At the DFT (r2SCAN) level, Al1 Pd1 Rh1 Zn1 (space group P4mm) shows a lattice constant a of 3.021 Å and a lattice constant c of 5.959 Å.

At the WC level, the (0001) facet of Ti1 W3 (space group R-3m) (4.6 Å slab) shows a work function of 3.10 eV.

At the rev-vdW-DF2 level, the neutral tellurium vacancy (site 2 of 2) in Mo4 S1 Se5 Te2 (space group P3m1) (36-atom supercell, elemental reference states) shows a formation energy of 2.06 eV.

According to DFT (r2SCAN), In12 Y19 Zr1 (space group C2) has a density of states within about 0.4 eV of the Fermi level of 0.808 states/eV per atom.

At the hybrid DFT (HSE06) level, the (11-20) surface of Cs3K2AuAs2 (space group R-3m) (8.9 Å film) shows an electron affinity of 1.94 eV.

At the optB88-vdW level, the neutral lanthanum vacancy (10-fold site) in B2 La4 N5 (space group C2/m) (33-atom supercell, elemental reference states) (remark: doubtful: it includes the strain energy of another functional's geometry) shows a formation energy of 5.12 eV.

According to BLYP, silicon-site germanium in Cu2 Mg1 Si1 Te4 (space group I-42m) (1/4 substitution) (remark: doubtful: it includes the strain energy of another functional's geometry) has a substitution energy of -0.06 eV.

According to DFT (PBEsol), the (100) facet of Mg1 Sb2 Sn2 (space group Cmc2$_1$) (4.7 Å slab) has an electron affinity of 4.02 eV.